First-principles data

Compound  Symmetry  Case  Functional  Remark  Result  experimental value
fluorite-type BaCl₂ (1 1 0) surface  -  7.7 Å film  PBEsol+D3(BJ)  -  conduction band minimum below the vacuum level 0.44 eV  -
RuPt (1 0 0) surface  No. 31  5.4 Å film  r²SCAN  -  D(E) averaged from about 0.2 eV below to about 0.2 eV above EF 1.410 states/eV per atom  -
Cu  Fm-3m  (111) surface, 4.2 Å film  PW91  doubtful: it includes the strain energy of another functional's geometry  surface energy γ 1.28 J m⁻²  Cu (Fm-3m): mean surface energy = 1.78 J/m²
BaPb₂Zr₂TiO₉  No. 156  -  GGA-PBE  doubtful: the cell and its end members may not have kept one structure  mixing energy relative to Pb₃Zr₂TiO₉ and Ba₃Zr₂TiO₉ in the P3m1 structure 9.033 meV atom⁻¹  -